HSE06 ΔSCF on r²SCAN+rVV10 geometries run on (2×1)-reconstructed Si0.5Ge0.5(100) with each dimer atom capped by a single H, C atom (in C6H18AlN3; bonded to 3 H and N; C-N 1.46 Å; one of 4 alike) of reacted Al(NMe2)3 (inserted into a surface Ge-Si bond), surface coverage 0.82 nm⁻² (remark: not checked against measurements; one random arrangement of the alloy; other products may be lower) finished: C 1s binding energy shift relative to C bonded to 3 H and N in gas-phase Al(NMe2)3 = -1.34 eV
PBEsol ΔSCF on r²SCAN+rVV10 geometries run on adsorbate-free Co(0001), C atom (bonded to O and Ru, and to 3 Co of the surface; one of 2 alike) of intact adsorbed tricarbonyl(1,3-cyclohexadiene)ruthenium, surface coverage 1.19 nm⁻² (remark: not checked against measurements) finished: core-level C 1s binding-energy shift (relative to C bonded to O and Ru in gaseous Ru(chd)(CO)3, after adding the adsorbate-free surface's work function) = -2.47 eV
PBEsol ΔSCF on r²SCAN+rVV10 geometries run on clean TiN(100) slab, C atom (bonded to 3 H and C) of intact adsorbed RuCpEt(CO)2, surface coverage 0.86 nm⁻² (remark: not checked against measurements; the hole is probably overscreened in this small cell) finished: core-level C 1s binding-energy shift (relative to C bonded to 3 H and C in gaseous RuCpEt(CO)2, after adding the adsorbate-free surface's work function) = -1.85 eV
RPBE ΔSCF on r²SCAN+rVV10 geometries run on bare cubic TaN(100), distorted, C atom (bonded to 2 H and 2 C) of intact adsorbed EtCOOH, coverage 0.65 per nm² (remark: not checked against measurements; the thin slab distorts; the surface is metastable, as it has a lower form; the slab is probably too thin, so it may be 0.4 eV off; at best metastable, as a reacted form is lower; the hole is probably overscreened in this small cell) finished: core-level C 1s binding-energy shift (relative to C bonded to 2 H and 2 C in gaseous EtCOOH, after adding the adsorbate-free surface's work function) = -2.09 eV
HSE06 ΔSCF on r²SCAN+rVV10 geometries run on α-cristobalite SiO2(101) with 4.9 single silanols per nm², C atom (in C12H21O5Ti; bonded to 3 H and C; C-C 1.49 Å) of the adsorbed product of the step O-Ti(C5Me5)(OMe)2* + O3 → O-Ti(OMe)2(C5Me5O3)* (earlier: Ti(C5Me5)(OMe)3 binds at O-H and loses OMe as MeOH), coverage 0.61 per nm² (remark: not checked against measurements; the product may have lower forms) finished: core-level C 1s binding-energy shift (relative to C bonded to 3 H and C in gaseous Ti(C5Me5)(OMe)3) = 0.81 eV
HSE06 ΔSCF on r²SCAN+rVV10 geometries run on bare β-Si3N4(0001), C atom (in C3H7O; bonded to 3 H and C; C-C 1.51 Å) of reacted iPrOH (split into C3H7O (on Si) and H (on N)), coverage 0.67 per nm² (remark: not checked against measurements; the surface is metastable, as it has a lower form; other products may be lower) finished: core-level C 1s binding-energy shift relative to C bonded to 3 H and C in gaseous iPrOH, a mean over 2 such atoms = -1.21 eV
r²SCAN ΔSCF on r²SCAN+rVV10 geometries run on bare (100)-oriented germanium surface with asymmetric dimers in a primitive (2×2) pattern, C atom (bonded to H and 2 C, and to Ge of the surface) of intact adsorbed pyrrole, surface coverage 0.78 nm⁻² (remark: not checked against measurements) finished: core-level C 1s binding-energy shift (relative to C bonded to H and 2 C in gaseous pyrrole) = -0.05 eV, initial-state part of the C 1s shift (relative to C bonded to H and 2 C in gaseous pyrrole) = 2.17 eV, final-state (screening) part of the C 1s shift (relative to C bonded to H and 2 C in gaseous pyrrole) = -2.22 eV
RPBE ΔSCF on r²SCAN+rVV10 geometries run on bare Rh(111), C atom (in C2H5; bonded to 2 H and C, and to Rh of the surface; one of 2 alike) of the adsorbed product of the step ZnEt* → Zn* + Et* (earlier: ZnEt2 dissociates at its bond to Et), coverage 1.01 per nm² (remark: not checked against measurements; the product may have lower forms) finished: ΔBE (C 1s, adsorbate-free surface WF added) vs. C bonded to 3 H and C in DEZn gas = -2.29 eV
r²SCAN ΔSCF run on 4H-carborundum, carbon–gallium complex (C_Si–Ga_Si), 4H polytype, charge -1, on the Si site with 4 C at 1.89 to 1.90 Å and the Si site with 4 C at 1.88 to 1.89 Å, atom: C with 3 Si at 1.83 to 1.84 Å and 1 Ga at 1.98 Å, 2.0 Å from the defect (remark: such values missed their lab check) finished: ΔEB(C 1s) relative to the same site in the perfect lattice = -1.05 eV, C 1s core-level shift with respect to the site-averaged pristine bulk value = -1.03 eV, initial-state term of ΔEB(C 1s) (defective minus perfect crystal, same site) = -1.01 eV, final-state term of the C 1s CLS (referenced to the equivalent site in the defect-free bulk) = -0.04 eV
HSE06 ΔSCF on r²SCAN+rVV10 geometries run on clean α-Al2O3(0001) surface, C atom (in C11H10Co2O5; bonded to 2 C and 2 Co) of the adsorbed product of the step CCTBA → CO* + C11H10Co2O5* (CCTBA dissociates at its Co-C bond), surface coverage 0.73 nm⁻² (remark: not checked against measurements; the product may have lower forms) finished: core-level C 1s binding-energy shift (relative to C bonded to 2 C and 2 Co in gaseous CCTBA) = -0.56 eV
r²SCAN ΔSCF on r²SCAN+rVV10 geometries run on adsorbate-free Ta(110), C atom (in C2H5Al; bonded to 2 H and Al, and to 3 Ta of the surface) of reacted AlMe3 (split into C2H5Al (on Ta), H (on Ta) and CH3 (on Ta)), surface coverage 0.81 nm⁻² (remark: not checked against measurements; other products may be lower) finished: vacuum-referenced C 1s BE shift (adsorbate-free substrate's work function added) from the vapor-phase AlMe3 value for C with bonds to 3 H and Al = -1.16 eV, initial-state part of the C 1s shift (relative to C bonded to 3 H and Al in gaseous AlMe3, after adding the adsorbate-free surface's work function) = 2.53 eV, final-state (screening) part of the C 1s shift (relative to C bonded to 3 H and Al in gaseous AlMe3, after adding the adsorbate-free surface's work function) = -3.69 eV
HSE06 ΔSCF on r²SCAN+rVV10 geometries run on hydroxyl-covered monoclinic ZrO2(-111) with a bridging OH density of 4.5 × 10¹⁴ cm⁻², C atom (bonded to 3 H and Hf) of intact adsorbed Hf(MeCp)2Me(OMe), surface coverage 0.75 nm⁻² (remark: not checked against measurements) finished: core-level C 1s binding-energy shift (relative to C bonded to 3 H and Hf in gaseous Hf(MeCp)2Me(OMe)) = -0.54 eV